C5H5N3O (space group P-1) by HSE06+D3 => calculated band gap 3.8 eV
MoSe4Ta2Te2 (space group P-6m2) by rev-vdW-DF2 => calculated band gap 0.0 eV
ordered Hf0.5Ti0.5SnSeTe3 (space group P1) by HSE06+D3(BJ) => calculated band gap 0.0 eV
Fe3Ni (space group P2/m), uniaxial [100] strain of -1% by LDA (VWN) => calculated band gap 0.0 eV